DFT results

According to AM05, a neutral Ga vacancy (site 4 of 4) in Ga4Al3AsSb6 (space group P1) (42-atom cell, from the pure elements) (remark: doubtful: it includes the strain energy of another functional's geometry) has an energy of formation of 2.21 eV.

According to HISS, the (100) surface of BaCuCoF6 (space group C2) (5.6 Å film) has an electron affinity (EA) of 3.73 eV.

According to r2SCAN, Fe4Co (space group Fmmm, No. 69) (remark: doubtful: two programs disagree under PBEsol) has a mean density of states in a window of roughly ±0.2 eV centred on EF of 0.495 states/eV per atom.

According to OFR2, Ga2Al4N5As (space group Cm, No. 8) has a mean density of states in a window of roughly ±0.4 eV centred on EF of 0.037 states/eV per atom.

At the LDA level, a substitutional Hf impurity at the Ca site (Hf_Ca) in BaCaZnIn (space group F-43m, No. 216) (1 in 8) (remark: doubtful) shows a mean density of states in a window of roughly ±0.4 eV centred on EF of 0.738 states/eV per atom.

At the TM level, the (100) surface of K2MnI5 (space group I4mm) (8.3 Å film) shows an electron affinity (EA) of 5.24 eV.

At the r2SCAN level, Zn14MgSi13O42 (space group R3, No. 146) shows an a-axis lattice constant of 12.65 angstrom and a c of 13.72 angstrom.

At the LDA level, a (100)-oriented VRuNiGa surface (space group I-4m2, No. 119) (3.8 Å film) shows an E_vac − EF of 4.93 eV.

At the OFR2 level, a substitutional Cd impurity at the Al site (Cd_Al) in Rh6Al2B (space group Fm-3m, No. 225) (1 in 8) (remark: doubtful: it includes the strain energy of another functional's geometry) shows an energy of substitution of 1.76 eV.

At the LDA level, a neutral Rb vacancy (V_Rb) (site 1 of 2) in CsRb2YI6 (space group R3, No. 146) (30-atom cell) shows a total magnetic moment per cell of 0.929 μ_B and a maximum atom-resolved spin moment of 0.067 μ_B.

At the r2SCAN level, neutral interstitial F (F_i) in Bi2MnNiO6 (space group P2_1/c, No. 14) (40-atom cell) shows a total magnetic moment per cell of 19 μ_B and a maximum atom-resolved spin moment of 2.708 μ_B.

At the LDA level, a substitutional Nb impurity at the W site (Nb_W) (next to 8 W) in Ta4W5 (space group I4/mmm, No. 139) (1 in 15) shows a mean density of states in a window of roughly ±0.4 eV centred on EF of 0.718 states/eV per atom.

According to PBEsol, Y2AsSb (space group P63/mmc) has a volume of 26.4 A^3/atom.

At the r2SCAN level, a neutral Ni vacancy (next to 12 Ni) in Ni7Sn (space group Fm-3m) (32-atom cell, Sn-rich) shows an energy of formation of 1.75 eV.

According to LDA, La2CuGa4Al3 (space group P-4m2) (remark: doubtful: the average over energy may be far from the value at the Fermi level itself, and can even change the other way) has a mean density of states in a window of roughly ±0.4 eV centred on EF of 0.298 states/eV per atom.

At the r2SCAN level, a neutral Pt vacancy (V_Pt) (next to 4 Ga and 8 Pt) in NbPt6Ga (space group P4/mmm, No. 123) (32-atom cell) shows a mean density of states in a window of roughly ±0.4 eV centred on EF of 0.413 states/eV per atom.

At the r2SCAN level, Cd8S6TeSe (space group Pm) shows a strong optical absorption onset E_onset at 10 μm⁻¹ of 2.931 eV, a reflectance (589 nm) of 20.40 %, a real part of the complex refractive index at 589 nm of 2.626, an extinction coefficient at 589 nm of 0.220, a real part of the complex refractive index at 193 nm of 1.944 and an extinction coefficient at 193 nm of 1.811.

At the HSE06 level, ScAg3AsPO8 (space group Cm) shows a crystal density of 5.430 g cm⁻³, a ⟨dNN⟩ of 1.783 angstrom, an a-axis lattice constant of 8.921 angstrom, a b lattice parameter of 5.668 angstrom, a c of 7.316 angstrom and a β (conventional cell) of 95.08 °.

According to mTASK, a (110)-oriented MgZrN2 surface (space group I4_1/amd, No. 141) (14.1 Å film) has an electron affinity (EA) of 1.44 eV.

At the r2SCAN level, a (100)-oriented HfRuPdGa surface (space group I-4m2, No. 119) (6.3 Å film) shows a theoretical bandgap energy of 0.00 eV.

At the vdW-DF level, Ca6Zn5Ga (space group Cmmm) (remark: doubtful: it includes the strain energy of another functional's geometry) shows an E_form of -0.34 eV/atom.

At the HSE06 level, the (11-20) surface of TlCdSbCl6 (space group P312) (10.2 Å film) shows a surface energy of 0.09 J/m^2.

At the PBEsol level, a substitutional N impurity at the S site (N_S) in rock-salt PbS (1 in 16) (remark: doubtful) shows an energy of substitution of 3.40 eV.

At the HSE06 level, a (110)-oriented Pd4AuCu surface (space group P4/mmm, No. 123) (11.7 Å film) (remark: doubtful: it includes the strain energy of another functional's geometry) shows a surface energy of 1.44 J/m^2.